Simulation summary

At the r2SCAN meta-GGA level, tetragonal AgHfGe (space group I4/mmm) shows a DOS at EF of 0.23 per eV per atom.

At the r2SCAN meta-GGA level, tetragonal Cu₂SrGeP (space group I4mm) shows a DOS at EF of 0.23 per eV per atom.

At the r2SCAN meta-GGA level, NaPb3 (space group Pm-3m) shows a DOS at EF of 0.63 per eV per atom.

According to r2SCAN meta-GGA, hexagonal GaMgGd (space group P6̄2m) has a DOS at EF of 0.12 per eV per atom.